Computed values

At the rev-vdW-DF2 level, the reaction SiH3CH3* → CH3* + SiH3* on Si-terminated C54-TiSi2(111) precovered with 10.3 CH3 per nm² (1.36 nm² cell) (remark: this method missed its lab check on clean surfaces' barriers; the surface itself rearranges; the layer rearranges into a lower form than its reference; the layer has a lower arrangement that the search missed; counts from the reactant's rearranged layer; may include a further rebuilding of the surface; the barrier may be too low, as DFT didn't follow the whole path) shows an intrinsic activation energy of the surface step, from the adsorbed reactant of 3.01 eV.